| formula | case | functional | remark | surface energy (mean of both faces, relative to the crystal and free H2O at 0 K) [J m-2] | reaction energy per H<sub>2</sub>O taken up by the bare film (negative if exothermic) [eV] |
|---|---|---|---|---|---|
| a free-standing (-111) film of 3 cation layers cut from monoclinic (P21/c) HfO2 | with 4 H2O taken up on each face per 44 Å² cell | r2SCAN+rVV10 | this method missed its lab check | -0.40 | -1.291 |